Computed values

[r²SCAN] In4Pd4Y3 in Immm, orthorhombic: abs. cross section per particle volume (small sphere in water, 400–700 nm) = 20 μm²/μm³, abs. cross section per particle volume (small sphere in water, 700–1350 nm) = 5.9 μm²/μm³
[r²SCAN] Rh3MoMg2 in P4/mmm, tetragonal: abs. cross section per particle volume (small sphere in water, 400–700 nm) = 14 μm²/μm³, abs. cross section per particle volume (small sphere in water, 700–1350 nm) = 4.0 μm²/μm³
[r²SCAN] Al4CoLaSi2 in P4/mmm, tetragonal: abs. cross section per particle volume (small sphere in water, 400–700 nm) = 11 μm²/μm³, abs. cross section per particle volume (small sphere in water, 700–1350 nm) = 4.1 μm²/μm³
[r²SCAN] Y2Au3Zn4Al in P-4m2: abs. cross section per particle volume (small sphere in water, 400–700 nm) = 27 μm²/μm³, abs. cross section per particle volume (small sphere in water, 700–1350 nm) = 4.0 μm²/μm³